- hydrogen-terminated silicon (111) with one Si-H bond per top-layer atom, etch step (*Si)SiHF2 + HCl(g) → *SiH + SiHClF2(g) (HCl breaking the last Si-Si back bond), 1.15 nm² slab model: r²SCAN+rVV10 (remark: its k-points omit Γ, so the gap may be too wide) E$_{LUMO}$ of the reacted slab (E$_{vac}$ = 0, any gas product removed) -3.62 eV